{"compound": "MgN3O6Rb", "space_group": "R3", "method": "DFT-PBEsol", "min. optical phonon freq. at Γ (imag. as negative) [1/cm]": 76.43, "relative permittivity εr (electronic contribution, averaged over directions)": 2.839, "directionally averaged long-wavelength refractive index": 1.685, "ne − no": -0.017}
{"compound": "PNO", "space_group": "I212121", "system": "+0.8% uniaxial strain along [100]", "method": "r²SCAN+D4", "min. optical phonon freq. at Γ (imag. as negative) [1/cm]": 232.9, "relative permittivity εr (electronic contribution, averaged over directions)": 3.058, "directionally averaged long-wavelength refractive index": 1.749}
{"compound": "ZrPb2S5Se", "space_group": "P3m1", "system": "on the lattice of ZrSn2S5Se", "method": "rVV10", "min. optical phonon freq. at Γ (imag. as negative) [1/cm]": 17.40}
{"compound": "Ir8PdPt", "space_group": "P4/m", "method": "DFT-HSE06", "min. optical phonon freq. at Γ (imag. as negative) [1/cm]": 116.2}
{"compound": "Ca3AuN", "space_group": "Pm-3m", "system": "+1.2% uniaxial strain along [001]", "method": "optB88-vdW", "min. optical phonon freq. at Γ (imag. as negative) [1/cm]": 67.65}
{"compound": "TiZn4Zr", "space_group": "F-43m", "system": "+2.25% equibiaxial strain in (001), other strain components zero", "method": "DFT-PBEsol", "min. optical phonon freq. at Γ (imag. as negative) [1/cm]": 93.59}
{"compound": "RbK2F3", "space_group": "Immm", "method": "DFT (LDA)", "min. optical phonon freq. at Γ (imag. as negative) [1/cm]": -80.87}
{"compound": "As2Ge2Te5", "space_group": "P-3m1", "system": "-1.5% uniaxial strain parallel to [11-20]", "method": "rVV10", "min. optical phonon freq. at Γ (imag. as negative) [1/cm]": -77.54}
{"compound": "BaCaO2", "space_group": "P4/mmm", "method": "vdW-DF-cx", "min. optical phonon freq. at Γ (imag. as negative) [1/cm]": -208.2}
{"compound": "SeSnZn", "space_group": "P3m1", "method": "DFT-r2SCAN", "min. optical phonon freq. at Γ (imag. as negative) [1/cm]": 38.75}
{"compound": "Cu3AsS4", "space_group": "Pmn21", "system": "-0.5% biaxial strain in the (100) plane", "method": "DFT-r2SCAN", "min. optical phonon freq. at Γ (imag. as negative) [1/cm]": 62.05}
{"compound": "As2BIn2N", "space_group": "P3m1", "method": "DFT (LDA)", "min. optical phonon freq. at Γ (imag. as negative) [1/cm]": 34.99}
{"compound": "PbSe4Zn3", "space_group": "P-43m", "method": "DFT-r2SCAN", "min. optical phonon freq. at Γ (imag. as negative) [1/cm]": 44.59}
{"compound": "V6InSb", "space_group": "Pm-3", "method": "DFT-HSE06", "min. optical phonon freq. at Γ (imag. as negative) [1/cm]": 93.02}
{"compound": "NiPd5", "space_group": "P4/mmm", "method": "DFT-PBEsol", "min. optical phonon freq. at Γ (imag. as negative) [1/cm]": 78.71}
{"compound": "Al4AsNP2", "space_group": "Pm", "method": "DFT-PBEsol", "min. optical phonon freq. at Γ (imag. as negative) [1/cm]": 76.77}